Formula & Symmetry & System & Method & Remark & Ionization potential [eV] \\
\hline
AlZnAsS(11$\bar{2}$0) slab & R3m & slab thickness = 7.8 Å & HSE06 & - & 6.20 \\
rutile magnesium fluoride(101) slab & P4$_2$/mnm & slab thickness = 12.8 Å & LDA & - & 8.67 \\
InGaSe2 & Pmm2 & sheet, 2 layers & vdW-DF2 & - & 5.95 \\
half-Heusler NiScSb(110) slab & - & slab thickness = 8.5 Å & r2SCAN & - & 3.88 \\
Bi$_2$Sc$_2$Sb$_2$Te$_9$ & - & neutral antimony on the scandium site (site 1 of 2) in a sheet, calculated in a cell of 30 atoms & PBEsol & doubtful & 5.17 \\
calcium squarate (CaC$_4$O$_4$) & I4$_1$/amd & (110) facet, slab thickness = 9.7 Å & rVV10 & - & 6.89 \\
ZnCaO$_2$(10$\bar{1}$0) slab & P3$_1$21 & slab thickness = 15.7 Å & r2SCAN & - & 4.75 \\
RbCs$_2$AsF$_6$(110) slab & Fm$\bar{3}$m & slab thickness = 6.6 Å & HISS+SOC & - & 6.62 \\
potassium chromium disulfide (KCrS$_2$) & P$\bar{3}$m1 & (11$\bar{2}$0) facet, slab thickness = 7.2 Å & mBEEF & - & 3.95 \\
Cs2PdH4 & P42/mnm & (100) surface, 9.2 Å film & r2SCAN & - & 4.24 \\
Sr$_2$ZnPBi(110) slab & Cmc2$_1$ & slab thickness = 8.5 Å & LDA & - & 2.88 \\
HfCu$_2$Se$_3$ & P2$_1$/m & two-dimensional crystal, 2-layer-thick film & HISS+SOC & - & 5.64 \\
WMoO6 & Pm & sheet, 2 layers & r2SCAN+rVV10 & doubtful & 8.03 \\
AcAt$_3$(0001) slab & P6$_3$/m & slab thickness = 4.9 Å & HSE06 & - & 6.98 \\
In$_2$Tl$_3$I$_5$(110) slab & C2/m & slab thickness = 9.2 Å & r2SCAN & - & 5.30 \\
Na$_2$FrP(100) slab & Pmmn & slab thickness = 5.0 Å & HSE12s & - & 2.38 \\
SnGe$_3$(110) slab & I$\bar{4}$2d & d$_{slab}$ = 6.3 Å, hydrogen termination & r2SCAN & - & 4.72 \\
Zn$_2$Cd$_3$SeTe$_4$(100) slab & I$\bar{4}$m2 & slab thickness = 4.4 Å & PBEsol & - & 5.24 \\
Ni$_2$MnS$_6$ & C2/m & two-dimensional crystal, 2-layer-thick film & HSE06 & - & 5.99 \\
InBr3 & C2/m & sheet, 1 layer & PBEsol+D3 & - & 7.12 \\
copper cadmium germanium selenide (Cu$_2$CdGeSe$_4$) & Pmn2$_1$ & (010) facet, slab thickness = 13.7 Å & SOGGA & - & 4.80 \\
Cd$_2$BeSeTe$_2$(100) slab & I$\bar{4}$m2 & slab thickness = 6.4 Å & rev-vdW-DF2 & - & 5.27 \\
lithium stannate (Li$_2$SnO$_3$) & Cmc2$_1$ & (100) facet, slab thickness = 10.1 Å & HSE06@PBE & - & 7.47 \\
wolframite-type gallium niobate(010) slab & - & slab thickness = 11.1 Å & EV93 & - & 6.74 \\
MgRb$_2$Cl$_2$Br$_2$(100) slab & I4/mmm & slab thickness = 12.5 Å & HSEsol & - & 6.54 \\
Sn$_2$SSe$_3$ & R$\bar{3}$m & two-dimensional crystal, 2-layer-thick film & LDA & - & 6.16 \\
CrLaSe$_3$(010) slab & Pnma & slab thickness = 3.9 Å & HSE06 & - & 5.74 \\
Sr$_5$N$_2$S$_2$(110) slab & C2/m & slab thickness = 13.4 Å & r2SCAN+D3(BJ)+SOC & - & 3.18 \\
cesium tetrafluoroarsenate(III) (CsAsF$_4$) & C2 & (100) facet, slab thickness = 15.2 Å & HSE06 & - & 7.69 \\
Ga$_2$Fe$_2$S$_5$ & P6$_3$/mmc & two-dimensional crystal, number of layers: 1 & HSE06 & not the ground state; doubtful & 4.98 \\
RaFAt(100) slab & P4/nmm & slab thickness = 9.6 Å & HSE06 & - & 5.43 \\
Mn$_2$MgF$_6$(0001) slab & R$\bar{3}$ & slab thickness = 10.1 Å & PBEsol & - & 5.79 \\